Calculated properties

With HSE06, we obtain for a (110) slab of Zr4NS (thickness ≈ 8 Å, indexed as {100} in the underlying tetragonal cell) a N(E) within ~0.2 eV of EF of 0.681 states/eV per atom.

With BEEF-vdW, we obtain for a Ti5GeSb2(1 0 1) slab [I4/mcm, tetragonal] (slab thickness = 11.5 Å) a N(E) within ~0.2 eV of EF of 1.138 states/eV per atom.

Calculations on NbAu [Cmme] with rVV10 yield a N(E) within ~0.2 eV of EF of 0.660 states/eV per atom and an avg. Fermi velocity vF of 5.079 10⁵ m/s.

With vdW-DF3-opt2, we obtain for Pt2Ni3Sn4 [P3m1] a N(E) within ~0.2 eV of EF of 0.451 states/eV per atom.

With r2SCAN, we obtain for an InAu2SnBi(0 1 0) slab [C2/m, monoclinic] (slab thickness = 8.9 Å) (remark: doubtful) a N(E) within ~0.2 eV of EF of 0.307 states/eV per atom.

Calculations on a Ti5NiGa4(1 1 0) slab [P4/mmm, tetragonal] (slab thickness = 7.8 Å) with HISS (remark: doubtful) yield a N(E) within ~0.2 eV of EF of 0.607 states/eV per atom.

With r2SCAN, we obtain for YFePdSi2 [I-4m2] a N(E) within ~0.2 eV of EF of 0.442 states/eV per atom.

With PBEsol, we obtain for AuAg6Zn2 [C2/m, monoclinic] (remark: doubtful) a N(E) within ~0.2 eV of EF of 0.242 states/eV per atom.

With HSE06, we obtain for a Pd8Cu(1 1 0) slab [I4/mmm, tetragonal] (slab thickness = 11.5 Å) a N(E) within ~0.2 eV of EF of 0.806 states/eV per atom.

Calculations on a Fe5Pt4Pd(1 1 0) slab [P2/m, monoclinic] (slab thickness = 6.9 Å) with r2SCAN yield a N(E) within ~0.2 eV of EF of 0.685 states/eV per atom, a spin polarization ratio near the Fermi energy of -61.27 % and a largest local magnetic moment (spin contribution) of 3.411 μ_B.

Calculations on a (100) film of Ni2AuZn (about 8 Å thick (on the ordered crystal's own axes), with Pt for the outermost Au) with PBEsol (remark: doubtful) yield a N(E) within ~0.2 eV of EF of 1.163 states/eV per atom and a largest local magnetic moment (spin contribution) of 0.219 μ_B.

With PBEsol, we obtain for a (100) slab of HfRhSi (thickness ~13 Å, Ti replacing the outermost Hf atoms) a N(E) within ~0.2 eV of EF of 0.717 states/eV per atom.

Calculations on Ti3Pd7 [C2/m, monoclinic] with BEEF-vdW yield a N(E) within ~0.2 eV of EF of 0.775 states/eV per atom.

Calculations on a MgZnGa(1 1 0) slab [C2/m, monoclinic] (slab thickness = 11.1 Å) with SG4 (remark: doubtful) yield a N(E) within ~0.2 eV of EF of 0.342 states/eV per atom.

Calculations on a ZrPd4Zn5(1 1 0) slab [P4/mmm, tetragonal] (slab thickness = 6.5 Å) with BEEF-vdW (remark: doubtful) yield a N(E) within ~0.2 eV of EF of 0.411 states/eV per atom.

With HSE06, we obtain for a LaCuAuGe2(1 0 0) slab [I-4m2, tetragonal] (slab thickness = 10.7 Å) a N(E) within ~0.2 eV of EF of 0.290 states/eV per atom.

With vdW-DF2, we obtain for a Ti2Sn(0 0 1) slab [I4/mmm, tetragonal] (slab thickness = 18.0 Å) a N(E) within ~0.2 eV of EF of 1.548 states/eV per atom.

Calculations on Ti2NbSi6 [C222, orthorhombic] with BEEF-vdW yield a N(E) within ~0.2 eV of EF of 0.311 states/eV per atom.

Calculations on TaMo3CN [Imm2] with r2SCAN-L yield a N(E) within ~0.2 eV of EF of 0.403 states/eV per atom.

Calculations on a Pd2AuCu3(1 1 0) slab [P4/mmm, tetragonal] (slab thickness = 4.3 Å) with PBEsol yield a N(E) within ~0.2 eV of EF of 0.494 states/eV per atom.

Calculations on a Ta4WMo(1 1 0) slab [P4/mmm, tetragonal] (slab thickness = 9.1 Å) with PBEsol yield a N(E) within ~0.2 eV of EF of 0.888 states/eV per atom.

Calculations on a Ca2AgCu2(0 1 0) slab [C2/c, monoclinic] (slab thickness = 11.1 Å) with HSE06 yield a N(E) within ~0.2 eV of EF of 0.430 states/eV per atom.

With HSE06, we obtain for the (110) surface of rock-salt InAs [Fm-3m] (8.0 Å film) a N(E) within ~0.2 eV of EF of 0.276 states/eV per atom.

With LDA, we obtain for LaAu2AgAl2 [P-3m1] a N(E) within ~0.2 eV of EF of 0.513 states/eV per atom.

Calculations on a sheet of MoReS3Se [Cm] (3 layers) with rVV10 yield a N(E) within ~0.2 eV of EF of 0.513 states/eV per atom.

Calculations on the (110) surface of Zr2VN2 [C2/m] (12.3 Å film) with BEEF-vdW yield a N(E) within ~0.2 eV of EF of 0.582 states/eV per atom.

With HSE06, we obtain for a TiCrC(11-20) slab [R3m, rhombohedral] (slab thickness = 10.3 Å) a N(E) within ~0.2 eV of EF of 0.526 states/eV per atom.

Calculations on WMoVSe6 [Cm] with rVV10 yield a N(E) within ~0.2 eV of EF of 0.287 states/eV per atom, a spin polarization ratio near the Fermi energy of -18.20 % and a largest local magnetic moment (spin contribution) of 0.606 μ_B.

With r2SCAN, we obtain for a Sc3AsTe2(0 1 0) slab [C2/c, monoclinic] (slab thickness = 6.0 Å) a N(E) within ~0.2 eV of EF of 0.537 states/eV per atom.

With MS0, we obtain for a (110) slab of CaLaS2 (film thickness ~12 Å, {100}-oriented with respect to the parent cubic axes) a N(E) within ~0.2 eV of EF of 0.325 states/eV per atom.

With r2SCAN, we obtain for HfTiNbPd [P4mm, tetragonal] a N(E) within ~0.2 eV of EF of 0.845 states/eV per atom and an avg. Fermi velocity vF of 3.996 10⁵ m/s.

Calculations on the (10-10) surface of MnFeSi [P-62m] (16.4 Å film) with HSE06 yield a N(E) within ~0.2 eV of EF of 0.270 states/eV per atom, a spin polarization ratio near the Fermi energy of -31.25 % and a largest local magnetic moment (spin contribution) of 3.848 μ_B.